DFT results

1. Mn-Au-Mg compound MnAu₄Mg₃ (I4/mmm), +1.5% biaxial strain in the (001) plane: PBEsol+DMFT largest long-lived d-shell local moment in the paramagnetic state 3.685 Bohr magnetons, highest instantaneous on-site magnetic moment of the d electrons 3.777 Bohr magnetons
2. Ti-W-Ru compound Ti₅WRu₄ (P4/mmm), at 2 GPa: PBEsol+DMFT largest long-lived d-shell local moment in the paramagnetic state 0.054 Bohr magnetons, highest instantaneous on-site magnetic moment of the d electrons 1.578 Bohr magnetons, effective mass enhancement 1.087
3. manganese boride (MnB) (Cmcm), +1.6% biaxial strain in the (010) plane: PBEsol+DMFT largest long-lived d-shell local moment in the paramagnetic state 1.189 Bohr magnetons, highest instantaneous on-site magnetic moment of the d electrons 2.200 Bohr magnetons, effective mass enhancement 2.991
4. MnCd2Bi3S6 (C2/m), on the lattice of MnCo2Bi3S6: PBEsol+DMFT largest long-lived d-shell local moment in the paramagnetic state 2.789 Bohr magnetons, highest instantaneous on-site magnetic moment of the d electrons 3.080 Bohr magnetons
5. Mn4NiAl5 (P4/mmm), +2% biaxial strain in the (100) plane, other dimensions held: PBEsol+DMFT largest long-lived d-shell local moment in the paramagnetic state 2.733 Bohr magnetons, highest instantaneous on-site magnetic moment of the d electrons 3.090 Bohr magnetons
6. MnCo2Al2Ga2 (P-4m2): PBEsol+DMFT largest long-lived d-shell local moment in the paramagnetic state 1.606 Bohr magnetons, highest instantaneous on-site magnetic moment of the d electrons 2.381 Bohr magnetons, effective mass enhancement 2.812
7. FeNiMn2O6 (R3): PBEsol+DMFT (remark: not the ground state) largest long-lived d-shell local moment in the paramagnetic state 3.760 Bohr magnetons, highest instantaneous on-site magnetic moment of the d electrons 3.794 Bohr magnetons
8. Mo-Pt compound MoPt₃ (Pm-3m), +0.75% biaxial strain in the (001) plane: PBEsol+DMFT largest long-lived d-shell local moment in the paramagnetic state 0.797 Bohr magnetons, highest instantaneous on-site magnetic moment of the d electrons 1.974 Bohr magnetons, effective mass enhancement 1.390
9. Ti-Os-Fe-Al compound TiOsFeAl (F-43m): PBEsol+DMFT largest long-lived d-shell local moment in the paramagnetic state 0.616 Bohr magnetons, highest instantaneous on-site magnetic moment of the d electrons 1.827 Bohr magnetons, effective mass enhancement 1.485
10. TaCoNiGa (P42/mmc): PBEsol+DMFT largest long-lived d-shell local moment in the paramagnetic state 0.406 Bohr magnetons, highest instantaneous on-site magnetic moment of the d electrons 1.452 Bohr magnetons, effective mass enhancement 1.545
11. palladium platinum nickel germanide (PdPt₂NiGe₂) (P3m1), -1.5% uniaxial strain along [1-100]: PBEsol+DMFT largest long-lived d-shell local moment in the paramagnetic state 0.050 Bohr magnetons, highest instantaneous on-site magnetic moment of the d electrons 0.963 Bohr magnetons, effective mass enhancement 1.110
12. CsCl-type CoSi (Pm-3m): PBEsol+DMFT largest long-lived d-shell local moment in the paramagnetic state 0.264 Bohr magnetons, highest instantaneous on-site magnetic moment of the d electrons 1.314 Bohr magnetons, effective mass enhancement 1.443
13. yttrium manganese platinum silicide (Y₂MnPt₃Si₄) (P-4m2): PBEsol+DMFT largest long-lived d-shell local moment in the paramagnetic state 1.233 Bohr magnetons, highest instantaneous on-site magnetic moment of the d electrons 2.269 Bohr magnetons, effective mass enhancement 1.671
14. Re-Fe-Pt-Ni compound Re₄Fe₂PtNi₃ (P4mm): PBEsol+DMFT largest long-lived d-shell local moment in the paramagnetic state 1.677 Bohr magnetons, highest instantaneous on-site magnetic moment of the d electrons 2.215 Bohr magnetons
15. AuCd-type NbPt: PBEsol+DMFT largest long-lived d-shell local moment in the paramagnetic state 0.188 Bohr magnetons, highest instantaneous on-site magnetic moment of the d electrons 1.743 Bohr magnetons, effective mass enhancement 1.128
16. iron silicide (Fe₅Si) (P4/mmm): PBEsol+DMFT largest long-lived d-shell local moment in the paramagnetic state 2.186 Bohr magnetons, highest instantaneous on-site magnetic moment of the d electrons 2.545 Bohr magnetons